[vdW-DF-cx] Ti2Pt in I4/mmm, tetragonal, (100)-oriented surface, 11.0-Å-thick slab (remark: doubtful: it includes the strain energy of another functional's geometry): surface energy σ = 2.6 J/m^2